Computed values

According to r2SCAN meta-GGA, orthorhombic Co$_{4}$Ni(001) (space group Immm) (6.1 Å thick) has a magnetic moment per atom of 1.61 μ_B/atom.

At the r2SCAN+rVV10 level, Na2CrF4 (space group P21/c) shows a magnetic moment per atom of 0.57 μ_B/atom.

At the MS-B86bl level, cubic Fe$_{3}$As(111) (space group Pm$\bar{3}$m) (6.2 Å thick) shows a magnetic moment per atom of 1.94 μ_B/atom.

At the GGA-PBEsol level, hexagonal Mn$_{3}$Ge(10$\bar{1}$1) (space group P6$_{3}$/mmc) (12.0 Å thick) (remark: doubtful) shows a magnetic moment per atom of 0.91 μ_B/atom.

According to OFR2, tetragonal PuMn$_{2}$Si$_{2}$ (space group I4/mmm) has a magnetic moment per atom of 1.66 μ_B/atom.

According to rVV10+U, the (111) facet of cubic cesium hexabromouranate(IV) (space group Fm-3m) (12.7 Å film) has a magnetic moment per atom of 0.22 μ_B/atom.

At the r2SCAN meta-GGA level, tetragonal VCo$_{8}$(110) (space group I4/mmm) (15.7 Å thick) (remark: doubtful) shows a magnetic moment per atom of 1.33 μ_B/atom.

At the r2SCAN meta-GGA level, tetragonal LaMnTiGe$_{2}$ (space group I$\bar{4}$m2) (remark: doubtful) shows a magnetic moment per atom of 0.44 μ_B/atom.